Relaxed structures from a DFT study of Sn on Zn's site at the threading screw (c-type) dislocation in ZnO (P63mc)

They can include metastable forms and reference structures, such as a clean host or a free molecule. Learned potentials proposed many of the starting structures, and made any amorphous part.

The defect in the dipole's cell (O336SnZn335), relaxed in r2SCAN:
672
Lattice="17.7143 -19.567 2.6031 20.9673 19.567 -2.603 0 0 10.4225" pbc="T T T"
O 27.653 12.118 -1.484
O 18.036 12.125 -1.41
O 16.412 14.936 -1.427
O 21.232 12.133 -1.272
O 24.447 12.138 -1.295
O 19.611 14.969 -1.189
Zn 14.754 10.258 -1.071
O 22.839 14.956 -1.116
Zn 16.388 7.488 -0.851
Zn 27.708 10.238 -0.901
Zn 16.367 13.034 -0.889
O 21.204 17.768 -0.871
Zn 17.997 10.254 -0.799
Zn 19.601 7.447 -0.657
Zn 26.071 7.461 -0.749
Zn 21.222 10.255 -0.673
Zn 24.459 10.259 -0.706
Zn 26.094 13.043 -0.703
Zn 19.604 13.066 -0.664
Zn 17.979 4.657 -0.563
Zn 22.84 7.455 -0.619
Zn 22.843 13.053 -0.601
Zn 17.956 15.867 -0.596
Zn 24.464 4.663 -0.483
Zn 21.216 4.662 -0.449
Zn 21.214 15.845 -0.43
Zn 19.604 1.883 -0.207
Zn 22.83 1.882 -0.178
O 32.347 1.866 -0.141
O 5.132 4.658 -0.12
Zn 17.932 -0.894 0.121
Zn 21.188 -0.901 0.131
Zn 1.885 0.904 0.068
Zn 5.12 0.893 0.083
Zn 34.01 0.911 0.106
Zn 37.324 0.897 0.083
O 8.304 4.78 0.084
Zn 14.593 -0.888 0.199
Zn 24.42 -0.889 0.204
Zn 8.314 0.848 0.189
O 9.766 2.133 0.174
O 34.014 4.641 0.168
Sn 30.888 -0.736 0.302
Zn 27.61 -0.839 0.369
O 9.991 7.465 0.424
Zn 16.342 -3.667 0.533
Zn 6.728 3.668 0.494
O 11.456 -4.652 0.623
Zn 26.042 -3.667 0.619
O 11.645 4.651 0.609
O 11.596 10.268 0.574
O 30.938 -4.628 0.693
O 30.764 4.613 0.695
Zn 11.534 1.54 0.758
O 13.212 7.469 0.79
Zn 13.13 -3.593 0.866
Zn 32.468 3.549 0.852
Zn 9.825 3.927 0.928
Zn 8.279 6.583 0.859
O 29.242 7.437 0.939
O 14.81 10.273 0.91
Zn 27.628 -6.522 0.967
O 32.552 -1.845 0.981
O 8.282 -4.62 1.093
Zn 29.211 -3.754 1.062
O 13.44 1.997 1.089
O 14.827 4.696 1.148
O 16.421 7.467 1.127
O 27.637 10.24 1.077
O 16.419 13.086 1.083
Zn 11.568 -6.506 1.248
O 9.955 -1.721 1.203
O 27.585 4.654 1.219
Zn 11.536 6.53 1.223
O 26.005 7.458 1.225
O 18.023 10.271 1.177
Zn 30.863 -6.502 1.317
O 19.607 7.434 1.32
O 21.219 10.269 1.304
O 24.422 10.279 1.271
O 19.626 13.101 1.313
O 26.046 13.089 1.278
Zn 9.956 -9.332 1.387
O 5.102 -4.616 1.401
O 17.984 4.608 1.416
Zn 30.923 6.462 1.353
O 22.816 7.445 1.361
Zn 13.138 9.342 1.385
O 22.829 13.09 1.375
O 18.033 15.929 1.379
Zn 9.975 -3.698 1.512
O 21.202 4.617 1.531
O 24.423 4.621 1.499
Zn 14.748 12.14 1.531
O 21.233 15.895 1.547
Zn 8.354 -6.517 1.619
Zn 32.426 -3.705 1.636
O 6.712 -1.813 1.575
O 35.64 -1.752 1.629
O 29.121 1.837 1.556
Zn 29.309 9.305 1.552
O 3.492 -1.808 1.725
O 16.342 1.767 1.681
O 25.99 1.814 1.716
Zn 13.14 3.827 1.665
Zn 14.749 6.588 1.662
Zn 27.674 6.551 1.749
Zn 16.366 9.349 1.701
Zn 16.368 14.942 1.747
O 19.574 1.805 1.775
O 22.802 1.81 1.804
Zn 29.29 3.823 1.754
Zn 26.058 9.329 1.82
Zn 17.986 12.134 1.815
Zn 27.671 12.079 1.756
Zn 17.965 6.518 1.914
Zn 19.596 9.32 1.893
Zn 22.831 9.329 1.94
Zn 24.453 12.132 1.937
Zn 6.76 -3.743 2.003
O 1.879 0.981 2.05
Zn 16.325 3.721 2.009
Zn 21.206 6.525 2.03
Zn 24.445 6.531 1.99
Zn 21.213 12.128 1.959
Zn 19.591 14.931 2.049
O 17.924 -0.996 2.105
O 21.204 -0.983 2.114
O 5.14 0.983 2.071
O 37.291 0.994 2.065
Zn 26.078 3.752 2.129
Zn 22.839 14.915 2.115
Zn 3.505 -3.732 2.16
O 14.562 -1.05 2.231
O 24.486 -0.985 2.189
Zn 33.953 -0.896 2.239
O 8.358 1.01 2.188
O 33.935 1.092 2.158
Zn 19.571 3.733 2.203
Zn 22.82 3.737 2.235
Zn 8.262 -0.928 2.275
Zn 11.064 -0.653 2.259
Zn 14.617 0.959 2.302
O 19.592 -14.909 2.416
O 19.576 -3.755 2.387
O 22.833 -3.751 2.424
Zn 5.118 -0.957 2.429
O 27.779 -1.021 2.371
Zn 37.276 -0.945 2.435
Zn 21.216 17.696 2.355
O 16.323 -14.913 2.492
O 16.321 -3.757 2.511
Zn 1.868 -0.949 2.461
Zn 30.384 0.633 2.466
Zn 17.944 0.944 2.477
Zn 21.182 0.948 2.527
Zn 27.53 0.929 2.467
Zn 24.405 0.958 2.549
O 6.754 3.756 2.484
O 17.963 -12.131 2.615
O 21.212 -12.116 2.595
O 19.587 -9.326 2.64
O 17.964 -6.533 2.618
O 21.205 -6.527 2.573
O 26.083 -3.741 2.603
O 24.428 -12.071 2.723
O 22.822 -9.302 2.682
O 24.457 -6.523 2.687
O 11.541 1.112 2.695
O 14.709 -12.126 2.797
O 16.348 -9.346 2.751
O 14.723 -6.58 2.819
Zn 19.563 -1.833 2.823
Zn 3.502 1.828 2.784
Zn 35.672 1.825 2.835
O 32.437 3.87 2.831
O 8.348 6.567 2.835
O 26.076 -9.317 2.875
O 27.691 -6.53 2.946
O 13.081 -3.803 2.854
Zn 16.289 -1.811 2.865
Zn 22.826 -1.83 2.862
Zn 6.72 1.826 2.906
O 9.949 3.848 2.879
Zn 17.971 -15.878 2.977
Zn 21.209 -15.883 2.975
O 13.096 -9.332 3.014
O 29.305 -3.748 3.042
Zn 26.091 -1.815 3.022
O 9.984 9.318 3.026
Zn 14.73 -15.895 3.122
O 11.458 -12.133 3.117
Zn 17.97 -4.628 3.134
Zn 21.196 -4.625 3.088
O 31.024 -1.042 3.144
Zn 5.101 4.633 3.101
Zn 19.595 -13.084 3.168
Zn 22.812 -13.08 3.225
Zn 19.594 -7.447 3.236
O 11.493 -6.516 3.227
Zn 24.425 -4.621 3.197
Zn 9.818 1.918 3.213
O 11.598 6.495 3.205
Zn 16.364 -13.091 3.262
Zn 17.991 -10.281 3.295
Zn 21.203 -10.262 3.266
Zn 22.808 -7.426 3.276
O 30.93 -6.489 3.301
Zn 14.775 -4.683 3.324
O 30.847 6.496 3.335
Zn 24.405 -10.225 3.393
O 9.884 -9.321 3.364
Zn 16.391 -7.471 3.352
Zn 13.196 -1.942 3.417
Zn 32.614 2.002 3.351
Zn 8.252 4.681 3.391
Zn 34.14 4.684 3.354
O 13.203 9.29 3.365
Zn 13.139 -13.099 3.506
Zn 14.765 -10.275 3.476
Zn 26.023 -7.441 3.462
Zn 27.608 -4.643 3.48
O 9.774 -3.842 3.481
Zn 29.331 -1.851 3.482
O 29.249 9.309 3.531
O 14.827 12.094 3.509
Zn 13.166 -7.467 3.647
O 8.256 -6.552 3.598
O 32.552 -3.618 3.606
O 13.134 3.579 3.633
O 14.784 6.454 3.636
Zn 9.922 7.447 3.642
Zn 27.642 -10.233 3.651
O 29.063 3.958 3.686
O 27.579 6.602 3.724
O 16.413 9.277 3.678
O 27.637 12.107 3.734
O 16.504 14.877 3.719
Zn 11.552 -10.286 3.793
Zn 29.254 -7.422 3.765
Zn 11.549 -4.632 3.822
O 26.014 9.348 3.797
Zn 11.537 10.253 3.806
O 18.053 12.085 3.789
Zn 30.875 -4.624 3.911
Zn 11.472 4.641 3.863
Zn 30.921 4.594 3.925
O 17.998 6.458 3.892
O 19.629 9.278 3.869
O 22.828 9.307 3.919
O 21.238 12.123 3.939
O 24.442 12.154 3.914
Zn 9.954 -7.467 4.015
O 6.689 -3.649 3.992
O 11.353 -1.377 3.975
O 30.678 1.697 3.969
O 16.365 3.642 3.987
O 21.213 6.476 4.008
O 24.413 6.486 3.97
Zn 13.119 7.44 4.04
O 19.639 14.943 4.031
O 3.478 -3.674 4.139
O 26.011 3.663 4.119
Zn 29.316 7.436 4.146
Zn 14.752 10.233 4.144
O 22.853 14.959 4.095
O 34.106 -0.789 4.242
O 19.584 3.673 4.181
O 22.8 3.673 4.214
Zn 9.565 -2.148 4.349
O 8.193 -0.793 4.255
O 14.6 0.839 4.3
Zn 14.679 4.606 4.339
Zn 27.694 10.229 4.318
Zn 16.39 13.009 4.301
O 21.236 17.763 4.338
Zn 8.28 -4.768 4.374
Zn 32.361 -1.758 4.383
O 1.871 -0.887 4.439
O 5.074 -0.877 4.408
O 37.33 -0.878 4.411
O 27.52 0.813 4.434
Zn 12.751 1.723 4.36
Zn 16.345 7.427 4.357
Zn 17.985 10.221 4.405
O 17.927 0.888 4.453
O 21.176 0.892 4.505
O 24.391 0.882 4.525
Zn 28.845 2.236 4.521
Zn 27.552 4.839 4.54
Zn 26.016 7.515 4.474
Zn 21.21 10.247 4.537
Zn 24.436 10.281 4.508
Zn 19.603 13.042 4.545
Zn 26.09 13.057 4.51
Zn 5.111 -4.654 4.626
Zn 19.579 7.432 4.55
Zn 22.814 7.457 4.594
Zn 22.837 13.059 4.611
Zn 17.981 15.832 4.624
Zn 17.928 4.636 4.65
Zn 24.416 4.665 4.722
O 19.595 -1.875 4.804
O 22.86 -1.876 4.843
Zn 35.657 -1.851 4.82
O 3.553 1.881 4.765
Zn 16.229 1.853 4.809
O 35.792 1.915 4.81
Zn 21.185 4.657 4.761
Zn 21.229 15.843 4.778
Zn 6.686 -1.872 4.897
O 16.348 -1.877 4.854
O 6.841 1.865 4.89
O 17.966 -15.805 4.957
O 21.219 -15.814 4.955
Zn 3.481 -1.879 4.962
O 26.168 -1.863 5.009
Zn 19.539 1.875 4.997
Zn 22.782 1.883 5.046
Zn 25.988 1.893 5.039
O 14.711 -15.79 5.1
O 19.602 -13.033 5.146
O 17.967 -4.648 5.113
O 21.222 -4.646 5.068
O 10.172 1.883 5.144
O 5.166 4.648 5.084
O 16.352 -13.027 5.241
O 22.839 -13.027 5.205
O 21.222 -10.233 5.245
O 19.6 -7.441 5.215
O 24.49 -4.64 5.18
O 17.99 -10.254 5.272
O 16.385 -7.484 5.329
O 22.846 -7.428 5.255
O 14.792 -4.775 5.304
Zn 17.975 -0.891 5.326
Zn 21.218 -0.901 5.338
Zn 1.922 0.903 5.279
Zn 5.171 0.893 5.299
Zn 37.386 0.897 5.29
O 32.825 2.177 5.277
O 34.149 4.798 5.334
Zn 17.965 -17.732 5.382
O 24.453 -10.22 5.37
O 26.087 -7.446 5.44
O 13.326 -2.13 5.392
Zn 24.478 -0.898 5.393
Zn 14.776 -0.845 5.412
Zn 8.514 0.886 5.391
Zn 34.233 0.874 5.389
O 8.418 4.652 5.36
O 13.116 -12.978 5.48
O 14.736 -10.226 5.454
O 27.73 -4.658 5.457
Zn 19.594 -14.94 5.648
O 13.102 -7.459 5.63
Zn 19.597 -3.677 5.62
O 29.531 -1.821 5.573
Zn 27.783 -0.854 5.57
O 10.005 7.447 5.621
Zn 16.367 -14.941 5.731
O 29.326 -7.459 5.746
Zn 16.364 -3.665 5.722
Zn 22.832 -3.681 5.655
Zn 6.751 3.662 5.726
Zn 17.996 -12.138 5.849
Zn 21.206 -12.118 5.827
O 11.495 -10.259 5.773
Zn 17.995 -6.482 5.844
Zn 21.21 -6.479 5.807
O 11.448 -4.647 5.819
Zn 26.068 -3.664 5.843
Zn 31.025 1.481 5.842
O 11.637 4.646 5.835
O 11.594 10.242 5.784
Zn 19.602 -9.301 5.872
Zn 22.81 -9.285 5.919
Zn 24.438 -6.477 5.918
O 30.98 -4.683 5.887
O 30.82 4.647 5.919
Zn 14.787 -12.112 6.02
Zn 24.398 -12.094 5.969
Zn 16.405 -9.336 5.985
O 9.881 -7.463 5.998
Zn 11.556 -1.547 5.97
O 13.2 7.441 6.015
Zn 26.036 -9.304 6.106
Zn 14.813 -6.583 6.07
Zn 13.267 -3.926 6.145
Zn 9.964 3.584 6.071
Zn 8.334 6.492 6.053
O 29.239 7.471 6.132
O 14.809 10.238 6.121
Zn 13.166 -9.333 6.243
Zn 27.655 -6.501 6.172
Zn 29.29 -3.703 6.182
Zn 32.643 3.889 6.173
O 8.263 -4.694 6.349
O 9.651 -1.995 6.293
O 14.807 4.61 6.312
O 16.407 7.43 6.333
O 27.65 10.285 6.297
O 16.469 12.964 6.278
Zn 11.561 -12.14 6.358
Zn 11.557 -6.528 6.43
O 32.613 -1.89 6.371
O 13.129 1.714 6.428
O 29.036 1.995 6.444
O 18.036 10.214 6.382
O 27.605 4.712 6.507
Zn 11.521 6.497 6.461
Zn 30.916 6.516 6.544
O 19.616 7.417 6.53
O 26.012 7.485 6.451
O 21.229 10.262 6.517
O 24.429 10.291 6.486
O 19.639 13.081 6.526
O 26.062 13.107 6.489
Zn 9.959 -9.336 6.595
Zn 30.865 -6.528 6.56
O 5.106 -4.603 6.606
O 17.986 4.61 6.634
O 22.824 7.444 6.573
Zn 13.136 9.316 6.598
O 22.843 13.094 6.589
O 18.037 15.899 6.617
Zn 13.113 3.69 6.73
O 21.215 4.612 6.742
O 24.435 4.618 6.702
Zn 14.754 12.108 6.728
Zn 32.52 -3.812 6.755
O 35.726 -1.811 6.811
O 16.372 1.811 6.807
Zn 14.737 6.508 6.834
Zn 29.316 9.334 6.761
O 21.253 15.896 6.758
Zn 8.344 -6.584 6.867
Zn 9.948 -3.827 6.87
O 3.51 -1.801 6.944
O 6.745 -1.765 6.87
Zn 30.929 -1.068 6.914
Zn 16.364 9.312 6.903
O 19.586 1.81 6.978
O 22.826 1.81 7.025
O 26.072 1.786 7.008
Zn 29.317 3.821 6.954
Zn 27.688 6.612 6.994
Zn 26.073 9.363 7.039
Zn 18.035 12.058 7.037
Zn 16.484 14.75 7.033
Zn 17.967 6.519 7.124
Zn 19.618 9.296 7.108
Zn 24.474 12.146 7.149
Zn 6.763 -3.718 7.203
Zn 16.326 3.741 7.232
Zn 21.218 6.518 7.243
Zn 24.455 6.529 7.199
Zn 22.844 9.328 7.152
Zn 21.236 12.12 7.172
O 17.953 -0.983 7.314
O 21.211 -0.978 7.321
O 1.919 0.985 7.261
O 5.182 0.998 7.283
O 37.361 0.989 7.276
Zn 26.09 3.739 7.33
Zn 19.627 14.913 7.253
Zn 22.864 14.921 7.327
O 18.024 -17.673 7.36
Zn 3.513 -3.726 7.378
O 14.731 -1.013 7.414
O 24.465 -0.988 7.376
Zn 34.068 -0.93 7.416
O 34.177 1.003 7.369
O 8.542 1.053 7.424
Zn 19.58 3.736 7.408
Zn 8.464 -0.955 7.496
Zn 12.026 0.635 7.479
O 31.171 0.717 7.517
Zn 14.821 0.924 7.5
Zn 22.834 3.737 7.453
O 19.619 -14.909 7.627
O 22.838 -3.752 7.635
O 19.591 -3.749 7.601
O 27.758 -0.991 7.582
Zn 37.309 -0.948 7.634
Zn 27.833 1.021 7.643
Zn 21.255 17.695 7.57
O 16.365 -14.896 7.71
O 16.339 -3.754 7.713
Zn 1.885 -0.944 7.675
Zn 5.135 -0.941 7.656
Zn 17.958 0.957 7.673
Zn 21.197 0.952 7.734
Zn 24.45 0.952 7.749
O 6.773 3.759 7.704
O 17.986 -12.123 7.827
O 21.233 -12.123 7.806
O 17.977 -6.532 7.825
O 21.214 -6.532 7.785
O 26.088 -3.742 7.824
O 24.469 -12.123 7.945
O 19.601 -9.327 7.851
O 22.839 -9.32 7.896
O 24.457 -6.529 7.897
O 11.545 -1.126 7.917
O 14.759 -12.066 7.999
O 16.371 -9.325 7.963
O 14.746 -6.565 8.047
Zn 19.582 -1.827 8.041
Zn 3.541 1.839 7.992
O 8.364 6.577 8.028
O 26.076 -9.341 8.083
O 27.678 -6.577 8.148
O 13.142 -3.85 8.097
Zn 16.366 -1.825 8.139
Zn 22.823 -1.83 8.074
Zn 6.81 1.812 8.054
Zn 35.768 1.831 8.095
O 10.014 3.801 8.059
O 32.459 3.763 8.117
Zn 17.997 -15.878 8.191
Zn 21.234 -15.885 8.185
O 13.107 -9.311 8.224
O 29.294 -3.877 8.162
Zn 26.055 -1.797 8.197
Zn 14.762 -15.888 8.316
O 11.481 -12.099 8.344
Zn 17.988 -4.63 8.335
Zn 21.205 -4.631 8.3
Zn 32.545 1.768 8.33
Zn 5.121 4.628 8.324
Zn 19.611 -13.085 8.381
Zn 22.828 -13.094 8.441
Zn 19.602 -7.45 8.448
O 11.492 -6.494 8.413
Zn 24.427 -4.625 8.408
Zn 13.271 -1.922 8.442
O 11.597 6.512 8.442
Zn 16.383 -13.077 8.47
Zn 18.004 -10.277 8.51
Zn 21.213 -10.269 8.478
Zn 22.814 -7.441 8.486
O 30.919 -6.533 8.536
Zn 8.317 4.677 8.528
O 30.837 6.458 8.53
Zn 24.418 -10.267 8.601
O 9.888 -9.286 8.577
Zn 16.413 -7.462 8.58
Zn 14.837 -4.683 8.611
Zn 29.082 -2.011 8.616
Zn 9.9 1.939 8.623
Zn 34.156 4.621 8.619
O 13.204 9.315 8.578
Zn 13.2 -12.989 8.747
Zn 14.786 -10.231 8.697
Zn 26.009 -7.469 8.672
Zn 27.595 -4.697 8.682
O 32.669 -3.979 8.727
O 13.32 3.838 8.7
O 29.254 9.288 8.741
O 14.823 12.12 8.711
Zn 13.168 -7.445 8.849
O 8.306 -6.456 8.842
O 9.951 -3.585 8.839
O 14.837 6.549 8.815
Zn 27.64 -10.261 8.861
O 31.073 -1.604 8.877
Zn 9.92 7.453 8.864
O 16.427 9.325 8.883
Zn 11.556 -10.247 9.008
Zn 29.241 -7.452 8.983
O 29.236 3.596 8.957
Zn 11.543 4.627 9.035
O 27.644 6.499 8.967
O 26.04 9.313 9.013
Zn 11.533 10.26 9.017
Zn 11.616 -4.642 9.074
Zn 30.855 -4.641 9.122
Zn 30.973 4.583 9.138
O 18.016 6.478 9.105
O 19.632 9.295 9.086
O 22.836 9.306 9.13
Zn 9.972 -7.437 9.249
O 6.724 -3.641 9.181
O 11.743 1.371 9.191
O 16.405 3.648 9.221
O 21.229 6.483 9.221
O 24.434 6.48 9.177
Zn 13.138 7.459 9.23
O 26.041 3.664 9.31
O 3.505 -3.671 9.357
O 34.204 -0.839 9.431
O 19.618 3.676 9.388
O 22.833 3.679 9.431
Zn 29.339 7.428 9.386
Zn 8.404 -4.609 9.543
Zn 32.896 -2.247 9.453
O 8.479 -0.834 9.495
O 14.906 0.789 9.481
Zn 6.746 -7.426 9.565
Zn 10.314 -1.727 9.558
O 5.159 -0.885 9.633
O 37.372 -0.876 9.62
Zn 13.53 2.143 9.568
Zn 14.811 4.766 9.596
O 1.909 -0.889 9.655
O 18.02 0.877 9.652
O 21.221 0.888 9.712
O 24.44 0.876 9.729
O 27.709 0.853 9.666
Zn 27.699 4.674 9.67
Zn 5.156 -4.633 9.84
Zn 6.851 -1.851 10.001
O 19.562 -1.876 10.022
O 3.51 1.883 9.973
O 6.749 1.883 10.042
Zn 29.23 2.003 10.038
O 16.268 -1.866 10.124
O 22.825 -1.879 10.057
Zn 35.749 -1.863 10.069
Zn 16.403 1.872 10.131
Zn 26.072 1.881 10.146
O 35.669 1.876 10.085
O 17.983 -15.801 10.173
O 21.235 -15.804 10.165
Zn 3.539 -1.87 10.165
O 26.072 -1.869 10.188
O 14.728 -15.799 10.309
O 17.935 -4.646 10.318
O 21.201 -4.649 10.28
O 19.599 -13.023 10.359
O 22.84 -13.031 10.42
O 19.58 -7.437 10.428
O 24.464 -4.649 10.389
O 12.942 -1.887 10.373
O 16.349 -13.02 10.451
O 17.97 -10.237 10.488
O 21.212 -10.232 10.457
O 22.831 -7.43 10.464
Zn 18.014 -17.727 10.599
O 24.446 -10.226 10.577
O 16.338 -7.446 10.556
O 14.68 -4.658 10.581
O 29.181 -1.994 10.613
O 13.114 -13.032 10.722
O 14.723 -10.235 10.674
O 26.066 -7.46 10.651
O 27.684 -4.691 10.665
O 27.696 -10.245 10.842
O 13.084 -7.457 10.829
Zn 19.575 -3.682 10.831
Zn 16.379 -14.933 10.93
Zn 19.61 -14.931 10.858
Zn 22.813 -3.685 10.867
Zn 21.209 -12.117 11.038
O 11.489 -10.27 10.987
O 29.315 -7.45 10.965
Zn 21.197 -6.482 11.018
Zn 17.991 -12.125 11.059
Zn 19.594 -9.299 11.084
Zn 22.806 -9.289 11.126
Zn 17.977 -6.478 11.063
Zn 24.424 -6.481 11.129
Zn 14.78 -12.122 11.243
Zn 24.41 -12.105 11.168
Zn 16.381 -9.311 11.198
O 9.89 -7.456 11.225
Zn 26.025 -9.315 11.318
Zn 14.754 -6.503 11.267
Zn 13.156 -9.323 11.457
Zn 11.553 -12.154 11.56
O 17.974 -17.68 12.581
